Simulation summary

BaCaGa2Si2 (P63/mmc), neutral Si vacancy, 36-atom cell by r²SCAN => average outward relaxation of the first-neighbor shell around the defect -0.089 Å, maximum displacement of a host atom from its unrelaxed position 0.175 Å
ZnCu2O4 (C2/c), neutral Cu_Zn, 28-atom simulation cell by r²SCAN => average outward relaxation of the first-neighbor shell around the defect -0.069 Å, maximum displacement of a host atom from its unrelaxed position 0.163 Å
Zn5Co2La (Immm), neutral v_La, 32-atom simulation cell by r²SCAN => average outward relaxation of the first-neighbor shell around the defect 0.032 Å, maximum displacement of a host atom from its unrelaxed position 0.163 Å
HfSc3Mg2 (P4/mmm), neutral v_Mg, 24-atom simulation cell by r²SCAN => average outward relaxation of the first-neighbor shell around the defect -0.009 Å, maximum displacement of a host atom from its unrelaxed position 0.047 Å
Zn5HgTe6 (P3m1), neutral v_Te (site 4 of 6), 36-atom simulation cell by r²SCAN => average outward relaxation of the first-neighbor shell around the defect -0.470 Å, maximum displacement of a host atom from its unrelaxed position 0.775 Å
Sc2MgGe2 (P4/mbm), neutral v_Mg, 30-atom simulation cell by r²SCAN => average outward relaxation of the first-neighbor shell around the defect -0.039 Å, maximum displacement of a host atom from its unrelaxed position 0.062 Å
PtRh2 (Pnma), neutral Rh_Pt, 24-atom simulation cell by r²SCAN => average outward relaxation of the first-neighbor shell around the defect -0.016 Å, maximum displacement of a host atom from its unrelaxed position 0.018 Å
SnGe11 (Pm), neutral Ge vacancy (site 4 of 11), 24-atom cell by r²SCAN (remark: doubtful: a label or description may not fit the structure that was computed) => average outward relaxation of the first-neighbor shell around the defect -0.591 Å
RbNaMg2P2 (P4mm), neutral Rb vacancy, 24-atom cell by r²SCAN => average outward relaxation of the first-neighbor shell around the defect -0.068 Å, maximum displacement of a host atom from its unrelaxed position 0.189 Å
Ga4PdPt3Ba2 (C222), neutral Pt_Ga (site 2 of 3), 30-atom simulation cell by r²SCAN => average outward relaxation of the first-neighbor shell around the defect 0.122 Å, maximum displacement of a host atom from its unrelaxed position 0.123 Å
Cr4WTa (F-43m), neutral v_Ta, 24-atom simulation cell by r²SCAN => average outward relaxation of the first-neighbor shell around the defect -0.053 Å, maximum displacement of a host atom from its unrelaxed position 0.075 Å
Sn6Fe6Ti (P6/mmm), neutral v_Sn (site 1 of 3), 39-atom simulation cell by r²SCAN (remark: not the ground state) => average outward relaxation of the first-neighbor shell around the defect 0.013 Å, maximum displacement of a host atom from its unrelaxed position 0.293 Å
Cu3Pt2 (P4_2/m), neutral v_Cu (next to 6 Cu and 6 Pt), 40-atom simulation cell by r²SCAN => average outward relaxation of the first-neighbor shell around the defect -0.030 Å, maximum displacement of a host atom from its unrelaxed position 0.061 Å
Zn5CdTe6 (P3m1), neutral v_Te (site 5 of 6), 36-atom simulation cell by r²SCAN => average outward relaxation of the first-neighbor shell around the defect -0.053 Å, maximum displacement of a host atom from its unrelaxed position 1.142 Å
RbYIn2I6 (R3), neutral I vacancy (2-fold site), 30-atom cell by r²SCAN => average outward relaxation of the first-neighbor shell around the defect 0.654 Å, maximum displacement of a host atom from its unrelaxed position 2.490 Å
Zn2CdSe2Te (P3m1), neutral v_Zn (next to 1 Se and 3 Te), 24-atom simulation cell by r²SCAN => average outward relaxation of the first-neighbor shell around the defect -0.107 Å, maximum displacement of a host atom from its unrelaxed position 0.134 Å